DFT results

We ran r2SCAN on an O atom (bonded to 1 In, 1 Ga and 1 Zn at 1.85 to 2.12 Å) in InGaZnO4 with an amorphous structure (defect-free, melt-quenched sample 7) (remark: such values missed their lab check; a learned potential made the glass) and found that its ¹⁷O NMR quadrupolar coupling parameter C_Q is 5.18 MHz and its asymmetry parameter of the nuclear quadrupole interaction is 0.19.